When the (11-20) surface of delafossite AgInO2 [R-3m] (9.8 Å film) is calculated with DFT-r2SCAN, the E_vac − E_CBM is 4.39 eV.

When a two-dimensional structure of monoclinic Bi₃SbTe₆ [Pm, No. 6] (2 ML) is calculated with HSE06@PBE, the E_vac − E_CBM is 4.19 eV.

When a two-dimensional structure of trigonal MgAl₂H₈ [P3̄m1, No. 164] (3 ML) is calculated with PBE+D3(BJ), the E_vac − E_CBM is 3.23 eV.

When monoclinic ordered Sc₀.₇₅Al₀.₂₅N (010) [C2/m, No. 12] (7.8 Å thick) is calculated with DFT-PBE, the E_vac − E_CBM is 2.82 eV.

We ran revPBE on tetragonal ordered CdSe₀.₈Te₀.₂ (100) [I4̄m2, No. 119] (6.7 Å thick) and found that its E_vac − E_CBM is 3.90 eV.

We ran DFT-PBEsol on the (11-20) surface of InAlPSb [R3m] (8.5 Å film) and found that its E_vac − E_CBM is 4.09 eV.

When a sheet of SnGeTeSe is calculated with PBE+rVV10L (remark: doubtful), the E_vac − E_CBM is 3.70 eV.

When a sheet of Sb4SSe3Te2 [Cm] (2 layers) is calculated with r²SCAN+rVV10 (remark: doubtful), the E_vac − E_CBM is 5.38 eV.

We ran PW91 on orthorhombic Ga₃As₂Sb (010) [Imm2, No. 44] (12.3 Å thick) and found that its E_vac − E_CBM is 4.01 eV.

We ran HSEsol on trigonal GaSc₂N₃ (101̄0) [P3̄m1, No. 164] (10.9 Å thick) and found that its E_vac − E_CBM is 3.04 eV.

When a two-dimensional structure of tetradymite-type Sb₂SeTe₂ (2 ML) is calculated with DFT (LDA), the E_vac − E_CBM is 4.68 eV.

We ran DFT (LDA) on the (100) surface of HInO2 [Pmn21] (8.1 Å film) and found that its E_vac − E_CBM is 4.85 eV.